Simulation summary

Formula  Symmetry  System  Method  Result
SrSnF4  Pcca  -  r2SCAN+rVV10  ρ 5.00 g/cm^3; cohesive energy of the solid 4.86 eV/atom
(100) NiCu$_{2}$Be$_{2}$ surface  P4/mbm, no. 127  spin polarisation off  r2SCAN  E$_{vac}$ − E$_{F}$ 4.67 eV
chalcopyrite BeGeAs$_{2}$  -  -  DD-RSH-CAM with spin-orbit coupling  computed E$_{g}$^dir − E$_{g}$ (DD-RSH-CAM) 0.37 eV
(110) Mg$_{2}$Nb$_{2}$O$_{7}$ surface  C2/m, no. 12  -  r2SCAN  surface formation energy 0.96 J m⁻²
AgCrSe$_{2}$  R3m, no. 160  neutral silver-site vacancy (V$_\text{Ag}$), in the silver-rich limit  r2SCAN+rVV10  ΔE$_{f}$ 0.24 eV
LaGaSi  I4$_{1}$md, no. 109  -  r2SCAN+rVV10  computed electronic band gap 0.00 eV
Al$_{2}$SnS$_{4}$  Cccm, no. 66  -  r2SCAN+rVV10  E$_{f}$ -1.02 eV/atom
Na$_{2}$Li$_{4}$LaSb$_{2}$As  R3m, no. 160  -  HSE06  computed E$_{g}$^dir 1.53 eV; computed fundamental gap including spin–orbit effects 0.62 eV
Y$_{4}$CuAu$_{3}$Si$_{4}$  P6$_{3}$/mmc, no. 194  -  r2SCAN  rigidity modulus 53 GPa; Young's modulus of elasticity 136 GPa
(11$\bar{2}$2) TlBi$_{2}$ surface  P6/mmm, no. 191  -  r2SCAN+rVV10  E$_{vac}$ − E$_{F}$ 3.80 eV
PaCr$_{4}$C$_{4}$  I4/m, no. 87  -  r2SCAN  rigidity modulus 123 GPa; Young's modulus of elasticity 305 GPa
ThMnCu4  F-43m  (311) surface  r2SCAN  surface formation energy 1.53 J m⁻²